Simulation summary

compound & case & theory & remark & χ (bulk CBM, two-surface average) [eV] \\
\hline
free-standing HfO$_2$ slab (parent phase: monoclinic P21/c, orientation: (011), cation layers: 8) & uncapped, biaxial strain: +3% & r²SCAN+rVV10 & not checked against measurements; the k-mesh can miss a band edge & 1.75 \\
a free-standing (110) film of 8 cation layers cut from tetragonal (P42/nmc) Hf0.5Zr0.5O2 & indexed on a 3.6 × 3.6 × 5.2 Å cell, Hf and Zr in alternate planes, bare & r²SCAN+rVV10 & not checked against measurements; it may have no barrier to the lower form; only metastable; the k-mesh can miss a band edge & 3.17 \\